First-principles data

crystal  space group  case  method  remark  result
ordered In0.2Al0.8P  Cmc21  -  r²SCAN  -  enthalpy of formation -0.66 eV per atom
NiAl2GeO6  R3  (10-17) surface  r2SCAN+U  may be polar  surface formation energy 1.73 J/m²
TaNbN3  Pmmn  (001) surface  r²SCAN  -  surface formation energy 1.46 J/m²
KCu3WS4  P21  -  r2SCANh  -  enthalpy of formation -0.71 eV per atom